We ran DFT-PBE on pyrite palladium diselenide and found that its DOS near E_F (about ±0.4 eV) is 0.580 states/eV per atom.
We ran rVV10 on Ir3CoW2 [R-3m] (remark: not the ground state) and found that its DOS near E_F (about ±0.4 eV) is 1.205 states/eV per atom.
We ran DFT-r2SCAN on Sn8PtPd [C222] and found that its DOS near E_F (about ±0.4 eV) is 0.354 states/eV per atom, its highest Γ-point phonon frequency of the simulation cell is 155.5 1/cm and its excess enthalpy over a mechanical mixture of Ccce PtSn4 and Ccce PdSn4 is 2.58 meV/atom.
When a Ru_Pt center in face-centered cubic platinum (1/27 substitution) is calculated with DFT-PBE, the DOS near E_F (about ±0.4 eV) is 1.559 states/eV per atom.
We ran DFT-r2SCAN on Pt6Se5STe6 [P31m] (remark: doubtful) and found that its DOS near E_F (about ±0.4 eV) is 0.323 states/eV per atom.
When a Ga_Au center (site 1 of 3) in Sn4CuAu3 [P2/m] (doped with 8.33% gallium) is calculated with WC (remark: doubtful: the k-mesh, or the interpolation on it, may be too coarse), the DOS near E_F (about ±0.4 eV) is 0.357 states/eV per atom.
When C substituting for B in V5B2Si [I4/mcm] (25% C) is calculated with DFT-PBEsol, the DOS near E_F (about ±0.4 eV) is 0.390 states/eV per atom.
When GeSi7 [R3] is calculated with GFN1-xTB (tight binding), the DOS near E_F (about ±0.4 eV) is 0.231 states/eV per atom.
When Sn4As3 [R-3m] is calculated with DFT (LDA), the DOS near E_F (about ±0.4 eV) is 0.306 states/eV per atom.
When NbWSi4 [C2/m] is calculated with DFT-PBE, the DOS near E_F (about ±0.4 eV) is 0.269 states/eV per atom.
When geversite (platinum diantimonide) is calculated with LAK, the DOS near E_F (about ±0.4 eV) is 0.114 states/eV per atom.
We ran DFT-PBE on B substituting for Si (site 9 of 9) in SnSi3 [P1] (1 in 18) and found that its DOS near E_F (about ±0.4 eV) is 0.092 states/eV per atom.
We ran DFT-PBE on ordered NiSi0.25Ge0.75 [Pm] and found that its DOS near E_F (about ±0.4 eV) is 0.307 states/eV per atom.
When a V_Si× center (site 3 of 5) in ordered CoNiSi3.5Ge0.5 [Fmm2] (cell size N_atoms = 24) is calculated with DFT-r2SCAN, the DOS near E_F (about ±0.4 eV) is 0.281 states/eV per atom.
We ran DFT-PBEsol on a S_N center (next to 4 Mo and 2 Nb) in MoNbN2 [Imm2] (doped with 6.25% sulfur) and found that its DOS near E_F (about ±0.4 eV) is 0.421 states/eV per atom.
We ran DFT-PBEsol on a neutral S vacancy in a sheet of TaS2 (36-atom cell) and found that its DOS near E_F (about ±0.4 eV) is 0.459 states/eV per atom.
We ran DFT-r2SCAN on a neutral O interstitial in Hf2CSn MAX phase [P63/mmc] (32-atom cell) and found that its DOS near E_F (about ±0.4 eV) is 0.331 states/eV per atom.
We ran DFT-r2SCAN on rutile-type ruthenium dioxide and found that its DOS near E_F (about ±0.4 eV) is 0.567 states/eV per atom.
We ran DFT-PBEsol on AuCu3-type Pb3La and found that its DOS near E_F (about ±0.4 eV) is 0.569 states/eV per atom.
We ran PBE+D3(BJ) on a Nb_Mo× center (site 2 of 3) in Mo3NbS7Se [P3m1] (cell size N_atoms = 36) (remark: doubtful) and found that its DOS near E_F (about ±0.4 eV) is 0.281 states/eV per atom.
We ran PBE+D3(BJ) on a V_Se× center (site 3 of 3) in ordered HfSe1.5Te0.5 [P3m1] (cell size N_atoms = 24) and found that its DOS near E_F (about ±0.4 eV) is 0.374 states/eV per atom.
We ran DFT-PBE on VMnO4 [P21/c] and found that its DOS near E_F (about ±0.4 eV) is 0.364 states/eV per atom, its DOS spin polarization near E_F is 50.36 % and its maximum local spin moment is 3.048 μ_B.
We ran DFT-PBEsol on a Zr_Ti center in ordered Hf0.75Ti0.25N [Pm-3m] (1/4 substitution) and found that its DOS near E_F (about ±0.4 eV) is 0.333 states/eV per atom.
We ran DFT (LDA) on In6Au4Rb [P-6m2] (remark: doubtful) and found that its DOS near E_F (about ±0.4 eV) is 0.322 states/eV per atom.
We ran DFT-PBE on Cl substituting for C in Zr2CN [R-3m] (1 in 8) and found that its DOS near E_F (about ±0.4 eV) is 0.272 states/eV per atom.
We ran DFT (LDA) on Bi substituting for Mo (site 1 of 2) in MoN [P63/mmc] (1 in 16) and found that its DOS near E_F (about ±0.4 eV) is 0.412 states/eV per atom.
We ran DFT-PBEsol on a v_V× center in 211 MAX phase vanadium aluminum carbide (cell size N_atoms = 32) and found that its DOS near E_F (about ±0.4 eV) is 0.549 states/eV per atom.
When O substituting for N in HfZrN [Pmn21] (1 in 8) is calculated with DFT-r2SCAN, the DOS near E_F (about ±0.4 eV) is 0.408 states/eV per atom.
When CdAu [R-3m] is calculated with revPBE+D3(BJ), the DOS near E_F (about ±0.4 eV) is 0.283 states/eV per atom.
When A15 Nb3Sn [Pm-3n] is calculated with DFT-r2SCAN, the DOS near E_F (about ±0.4 eV) is 1.123 states/eV per atom and the highest Γ-point phonon frequency of the simulation cell is 200.6 1/cm.
When a C_B center (7-fold site) in orthorhombic iron tetraboride (doped with 12.5% carbon) is calculated with SCAN, the DOS near E_F (about ±0.4 eV) is 0.399 states/eV per atom.
When W substituting for Hf in HfZr2N3 [P-6m2] (16.7% W) is calculated with DFT-r2SCAN, the DOS near E_F (about ±0.4 eV) is 0.261 states/eV per atom.